formula  symmetry  method  result
calcium gold phosphide Ca2AuP  P2_1/m, #11  r2SCAN shifted to the HSE06 gap  refractive index in the long-wavelength limit 3.50; high-frequency dielectric constant ε_∞ 12.3; refractive index n (λ = 589 nm) 4.40; birefringence Δn at long wavelengths 0.065; double refraction for 589 nm light 1.206; optical absorption edge at 1 μm⁻¹ (direct transitions only) 1.38 eV
BaAuZnGa2 intermetallic  I-4m2, #119  r2SCAN  atomic volume 22 Å^3/atom